First-principles data

| Compound | Symmetry | System | Method | Result |
|---|---|---|---|---|
| TaZnGa2 | Cmmm | (110) surface | r2SCAN meta-GGA | surface energy 1.3 J/m2 |
| anti-Ruddlesden-Popper Ca4P2O | - | (101)-oriented surface | r2SCAN+rVV10 | surface energy 0.9 J/m2 |
| orthorhombic Tm3Pt2Ga9 | Immm | (001)-oriented surface | r2SCAN meta-GGA | surface energy 1.3 J/m2 |
| orthorhombic Ba35PtO36 | Amm2 | - | r2SCAN meta-GGA | net moment 0.0 μB/atom |
| monoclinic Cu16Ta3Nb12WO48 | P2 | (100)-oriented surface | r2SCAN meta-GGA | surface energy 0.8 J/m2 |
| orthorhombic Cd8GeSi3O16 | C222 | - | HSE06 hybrid DFT | net moment 0.0 μB/atom |
| NiAs-type PtBi | P63/mmc | - | r2SCAN-L | net moment 0.0 μB/atom |
| tetragonal MgTiN2 | P4/mmm | - | r2SCAN meta-GGA | bulk modulus 234 GPa |
| rhombohedral Co3CuGe4 | R3 | - | r2SCAN meta-GGA | energy of formation 0.1 eV/atom |
| orthorhombic ZnBeSe2 | Pna21 | As substitutional on Se (As_Se) | the study of a defect (r2SCAN+rVV10, along one configuration coordinate) | room-temperature width of the acceptor's emission band 0.36 eV; defect's Huang-Rhys factor 9.9 |
| monoclinic SiAsSe | P21/c | - | r2SCAN+rVV10 | net moment 0.0 μB/atom |
| LaCo2AsN | Cmcm | (112) surface | r2SCAN meta-GGA | adsorption energy of whole NH3 in r2SCAN -0.82 eV |